First-principles data

tetragonal BaAl2PtSi (I4mm) by r2SCAN+rVV10 → calculated VBM–CBM gap 0.00 eV